First-principles data

## a rearranged form of amorphous Ta2O5 with OH, after adsorbing 1.6 HF per nm², 1.27 nm² cell
HSE06//r²SCAN+rVV10 results
remark: one patch of a glass that a learned potential made
E_vac(modified) − E_vac(unmodified), each relative to the potential deep in the slab: 0.56 eV

## initially bare anatase TiO2(101) surface at an adsorbed HBr coverage of 5.2 nm⁻², 1.16 nm² surface cell
RPBE//r²SCAN+rVV10 results
E_vac(modified) − E_vac(unmodified), each relative to the potential deep in the slab: 0.81 eV

## clean (10-10) surface of GaN following HCl adsorption to a coverage of 6.1 molecules/nm², 0.99 nm² surface cell
HSE06//r²SCAN+rVV10 results
E_vac(modified) − E_vac(unmodified), each relative to the potential deep in the slab: 1.84 eV

## hydroxylated monoclinic HfO2(001), with 7.6 bridging OH per nm², after replacing 0.9 OH per nm² by Br, 1.05 nm² surface cell
HSE06//r²SCAN+rVV10 results
E_vac(modified) − E_vac(unmodified), each relative to the potential deep in the slab: 0.24 eV

## hydroxylated monoclinic ZrO2(-111), with 4.5 bridging OH per nm², after replacing 4.5 OH per nm² by F, 1.33 nm² surface cell
r²SCAN+rVV10 results
E_vac(modified) − E_vac(unmodified), each relative to the potential deep in the slab: 0.84 eV

## initially clean Ge(100)-p(2×2) with buckled dimers after adsorption of 6.3 HCl molecules per nm², 1.28 nm² surface cell
RPBE//r²SCAN+rVV10 results
remark: a rebuilt layer, which a real surface needn't reach; r2SCAN+rVV10 missed its lab check on level shifts
E_vac(modified) − E_vac(unmodified), each relative to the potential deep in the slab: 1.06 eV

## initially bare bixbyite In2O3(111), after replacing 3.4 O per nm² by 2 F each, 1.78 nm² cell
rev-vdW-DF2//r²SCAN+rVV10 results
remark: a rebuilt layer, which a real surface needn't reach
E_vac(modified) − E_vac(unmodified), each relative to the potential deep in the slab: 0.60 eV

## a rearranged form of bare β-Si3N4(0001), after replacing 5.3 N per nm² by 3 F each, 1.50 nm² cell
rev-vdW-DF2//r²SCAN+rVV10 results
remark: a rebuilt layer, which a real surface needn't reach
E_vac(modified) − E_vac(unmodified), each relative to the potential deep in the slab: 1.28 eV

## initially bare Si(100), with buckled dimers (p(2×2)), after adsorbing 5.1 Cl per nm², 1.18 nm² cell
rev-vdW-DF2//r²SCAN+rVV10 results
remark: r2SCAN+rVV10 missed its lab check on level shifts
E_vac(modified) − E_vac(unmodified), each relative to the potential deep in the slab: 0.59 eV

## hydroxylated bixbyite Y2O3(111), with 3.1 bridging OH per nm², after adsorbing 0.5 HF per nm², 1.94 nm² cell
rev-vdW-DF2//r²SCAN+rVV10 results
E_vac(modified) − E_vac(unmodified), each relative to the potential deep in the slab: 0.05 eV

## monolayer MoS2, after adsorbing 11.5 O per nm², 1.40 nm² cell
RPBE//r²SCAN+rVV10 results
remark: a rebuilt layer, which a real surface needn't reach
E_vac(modified) − E_vac(unmodified), each relative to the potential deep in the slab: 1.19 eV

## a rearranged form of amorphous Al2O3 with OH, after replacing 1.8 OH per nm² by F, 1.11 nm² cell
RPBE//r²SCAN+rVV10 results
remark: one patch of a glass that a learned potential made
E_vac(modified) − E_vac(unmodified), each relative to the potential deep in the slab: 0.50 eV

## initially bare wurtzite-structure ZnO(10-10) in which each of 0.7 O per nm² has been replaced by 2 F, 1.34 nm² surface cell
r²SCAN+rVV10 results
E_vac(modified) − E_vac(unmodified), each relative to the potential deep in the slab: 0.23 eV

## 4H-SiC(0001), with one H on each top Si atom, after adsorbing 2.0 HF per nm², 0.98 nm² surface cell
RPBE//r²SCAN+rVV10 results
remark: a rebuilt layer, which a real surface needn't reach; on the hexagonally stacked one of this polytype's two terraces; r2SCAN+rVV10 missed its lab check on level shifts
E_vac(modified) − E_vac(unmodified), each relative to the potential deep in the slab: 0.22 eV

## formerly bare AlN(10-10) after exchanging 1.1 N per nm² for F at 3 F per N, 0.93 nm² surface cell
RPBE//r²SCAN+rVV10 results
E_vac(modified) − E_vac(unmodified), each relative to the potential deep in the slab: 1.19 eV

## initially clean, siloxane-capped alpha-quartz SiO2(0001) after adsorption of 1.4 × 10¹⁴ HBr molecules/cm², 1.44 nm² surface cell
rev-vdW-DF2//r²SCAN+rVV10 results
remark: a rebuilt layer, which a real surface needn't reach
E_vac(modified) − E_vac(unmodified), each relative to the potential deep in the slab: -0.30 eV